Task: estimate the HSE06 result for Pd4NiAl5(110) surface (P4/mmm) (4.2 Å film).
Answer: work function 4.83 eV

Q: What does HSE06 give for Ir7Rh3(110) surface (C2/m) (11.0 Å film)?
A: The work function is 5.38 eV.

Task: estimate the HSE06 result for the (100) surface of YTaAl (P4/nmm) (4.1 Å film).
Answer: work function 3.36 eV

Task: estimate the LDA result for the (110) surface of CaPb (P4/mmm) (5.0 Å film).
Answer: work function 2.96 eV

Task: estimate the r2SCAN result for Ga8Sn(110) surface (I4/mmm) (12.3 Å film).
Answer: work function 4.38 eV

Task: estimate the PBEsol result for Mn3Si4(001) surface (I4/mmm) (9.2 Å film).
Answer: work function 3.90 eV

Q: What does OFR2 give for a (001) film of Ni2AuCu8 (about 11 Å thick (on the ordered crystal's own axes))?
A: The work function is 4.42 eV.

Q: What does PBEsol give for Co3Ni2Ag(11-20) surface (P-6m2) (5.1 Å film)?
A: The work function is 4.51 eV.